When Si(OH)₃–GeH₃ + H₃O⁺(aq) (Si–Ge acid hydrolysis, SiGe cluster model) (plus 3 explicit H2O, etchant conc. 1 M, proceeding associatively) is calculated with ωB97M-V/C-PCM//B3LYP-D4 (remark: this method missed its lab check; in ωB97M-V/SMD it lies below a neighboring minimum, so is no barrier from that side; probably too high, as the hydronium must stay beside the bond), the ΔG(TS3, 3 H transfers) vs. separated reactants at 25 °C is 111.2 kJ/mol.
We ran LC-ωPBE-D3(BJ)/SMD//B3LYP-D4 on the aqueous cleavage of the Si-Si bond of SiH(OSiH3)(SiH3)-SiH3 (a cluster model of silicon's native oxide) by water (helped by H3PO4) (plus 3 explicit H2O, etchant conc. 1 M, proceeding associatively) (remark: this method missed its lab check; in ωB97M-V/SMD it lies below a neighboring minimum, so is no barrier from that side) and found that its ΔG(TS3, 2 H transfers) vs. separated reactants at 25 °C is 94.6 kJ/mol.
We ran r²SCAN-D4/SMD//B3LYP-D4 on reaction of aqueous HF and H₃O⁺ with the B(NH₂)₂–NHB(NH₂)₂ cluster (BN model) breaking the B–N bond (microsolvated by 3 additional H2O, c(preassociated etchant) = 1 mol/L, associative path) (remark: this method missed its lab check; in ωB97M-V/SMD it lies below a neighboring minimum, so is no barrier from that side) and found that its G(TS3, H transfer) − G(isolated reactants) at 25 °C is -66.1 kJ/mol and its relative Gibbs energy of TS4 (hydrogen transfer, 25 °C, separated reactants taken as zero) is -67.9 kJ/mol.
We ran PBE0-D3(BJ)/SMD//B3LYP-D4 on aqueous hydrolysis of the Si–O bond in the Sn silicate model cluster Si(OH)₃-OSn(OH)₃ with the assistance of H₃PO₄ (plus 3 explicit H2O, etchant conc. 1 M, proceeding associatively) (remark: this method missed its lab check; in ωB97M-V/SMD it lies below a neighboring minimum, so is no barrier from that side; includes the metal's uptake of water; the metal may hold too few waters; forms with a further bridge, which can be much lower, were left out) and found that its G(TS3, H transfer) − G(isolated reactants) at 25 °C is 4.7 kJ/mol.
We ran ωB97M-V/C-PCM//B3LYP-D4 on Si–Si scission by NH₂O⁻(aq) at SiH₂-Si in a Si(100) cluster model (edge site, H-terminated Si10 cage) (plus 3 explicit H2O, etchant conc. 1 M, proceeding associatively) (remark: this method missed its lab check; no saddle was found, so a constrained structure stands in for it; in ωB97M-V/SMD it lies below a neighboring minimum, so is no barrier from that side) and found that its Gibbs free energy of TS3 (Si-O bond formation) relative to the separated reactants at 25 °C is 34.2 kJ/mol.
We ran PBE0-D3(BJ)/SMD//B3LYP-D4 on H₂SO₄ attack on an In(OH)₂(H₂O)-AsH₂ cluster representing InAs with In–As bond rupture in aqueous medium (3 more waters included explicitly, 1 mol dm⁻³ etchant with its components already associated, metal first takes up the new ligand) (remark: this method missed its lab check; includes the metal's uptake of water; the metal may hold too few waters) and found that its G(TS3, In-As breaking) − ΣG(isolated reactants) at 25 °C is -6.8 kJ/mol and its free energy of the product complex with respect to the isolated reactants at 25 °C is -40.2 kJ/mol.
We ran PBE0-D3(BJ)/SMD//B3LYP-D4 on HF attack on a Si(GeH₃)(OH)₂-GeH₃ cluster representing SiGe with Si–Ge bond rupture in aqueous medium (plus 4 explicit H2O, etchant conc. 1 M, proceeding associatively) (remark: this method missed its lab check; in ωB97M-V/SMD it lies below a neighboring minimum, so is no barrier from that side) and found that its G(TS3, H transfer) − G(isolated reactants) at 25 °C is 33.0 kJ/mol.
We ran DLPNO-CCSD(T)/CBS//B3LYP-D4 plus ωB97M-V/SMD solvation on the rupture of the Si–N linkage upon OH⁻ attack on Si(OH)₃–NHSiH₃ (a molecular model of silicon nitride) in aqueous media (1 extra explicit H2O, 1 M etchant, associative mechanism) (remark: this method missed its lab check; in ωB97M-V/SMD it lies below a neighboring minimum, so is no barrier from that side; with so few waters the separated reactants lie too high, so the etchant seems too reactive) and found that its ΔG(TS3, Si–N cleavage + H transfer) vs. separated reactants at 25 °C is 22.5 kJ/mol.
When the aqueous cleavage of the Zr-O bond of Zr(OH)3-OZr(OH)3 (a cluster model of ZrO2) by H2SO4 (3 further explicit waters, etchant at 1 mol/L, its parts already together, a path on which the metal first binds the new group) is calculated with ωB97M-V/C-PCM//B3LYP-D4 (remark: this method missed its lab check; in ωB97M-V/SMD it lies below a neighboring minimum, so is no barrier from that side; includes the metal's uptake of water; the metal may hold too few waters; forms with a further bridge, which can be much lower, were left out), the G(TS3, H transfer) − G(isolated reactants) at 25 °C is -171.6 kJ/mol.
We ran PBE0-D3(BJ)/SMD//B3LYP-D4 on Si-O bond cleavage in Si(OH)₃-OH by H₂PO₄⁻ in aqueous solution (plus 3 explicit H2O, etchant conc. 1 M, proceeding associatively) (remark: this method missed its lab check) and found that its G(TS3, Si-O breaking) − ΣG(isolated reactants) at 25 °C is 54.2 kJ/mol.
When the aqueous oxidation of the Si-P bond of Si(OH)3-PH2 (a cluster model of phosphorus-doped silicon) by peracetic acid (with 3 extra water molecules treated explicitly, 1 mol L⁻¹ etchant, oxidation via a multistep mechanism) is calculated with ωB97M-V/C-PCM//B3LYP-D4 (remark: this method missed its lab check; in ωB97M-V/SMD it lies below a neighboring minimum, so is no barrier from that side), the G_rel of TS3 (breaking Si···P bond, 4 H transfers, zero at separated reactants, 25 °C) is -295.1 kJ/mol.
When HCl attack on an Al(OH)₂(H₂O)-PH₂ cluster representing AlP with Al–P bond rupture in aqueous medium (3 more waters included explicitly, 1 mol dm⁻³ etchant with its components already associated, metal first takes up the new ligand) is calculated with ωB97M-V/SMD//B3LYP-D4 (remark: this method missed its lab check; in ωB97M-V/SMD it lies below a neighboring minimum, so is no barrier from that side; includes the metal's uptake of water; the metal may hold too few waters), the G(TS3, Al-P breaking) − ΣG(isolated reactants) at 25 °C is -76.6 kJ/mol.
We ran LC-ωPBE-D3(BJ)/SMD//B3LYP-D4 on NH₃-assisted hydrolysis of the Si–N bond in the SiCN cluster model Si(CH₃)(OH)₂-NHSiH₃ in aqueous solution (plus 3 explicit H2O, etchant conc. 1 M, proceeding associatively) (remark: this method missed its lab check; in ωB97M-V/SMD it lies below a neighboring minimum, so is no barrier from that side) and found that its G(TS3, Si-N breaking) − ΣG(isolated reactants) at 25 °C is 43.4 kJ/mol.
When Si–N bond scission by N(CH₃)₄⁺/OH⁻ in water for the Si(NH₂)(OH)₂-N(SiH₃)₂ cluster model of silicon nitride (microsolvated by 3 additional H2O, c(preassociated etchant) = 1 mol/L, associative path) is calculated with ωB97M-V/SMD//B3LYP-D4 (remark: this method missed its lab check; in ωB97M-V/SMD it lies below a neighboring minimum, so is no barrier from that side), the G(TS3, H transfer) − G(isolated reactants) at 25 °C is 1.7 kJ/mol.